Computed values

a fit to the RPA's screening (on r²SCAN's bands) gives lanthanum oxide iodide (space group P4/nmm, No. 129) a screening parameter of 1.27 Å⁻¹.
a fit to the RPA's screening (on r²SCAN's bands) predicts that Ga9Al7O24 (space group P1) has a screening parameter of 1.46 Å⁻¹.